Simulation summary

DFT (PBEsol) gives Nb-site Na (Na_Nb) in A15 niobium-three-tin in Pm3̄n (substitution level 1/24) a substitutional energy of 1.92 eV.
DFT (PBEsol) gives Ru-site Ag (Ag_Ru) in tetragonal Ti₆RuCo₃Cu₂ in P4mm (substitution level 1/4) (remark: doubtful: two programs disagree under PBEsol) a net spin magnetic moment per cell of 2.089 Bohr magnetons.
r2SCAN meta-GGA predicts that P substituting for Te (site 1 of 2) in Hf5S2Se6Te2 in P3m1 (1 in 6) (remark: doubtful: it includes the strain energy of another functional's geometry) has a substitutional energy of 1.03 eV.
MS-B86bl predicts that the (001) facet of NaCl-type americium monophosphide (slab thickness = 14.0 Å) has a density of states within about 0.2 eV of the Fermi energy of 1.609 states/eV per atom, a spin polarisation of the electronic states near the Fermi level of 99.95 % and a highest spin magnetic moment among all atomic sites of 6.213 Bohr magnetons.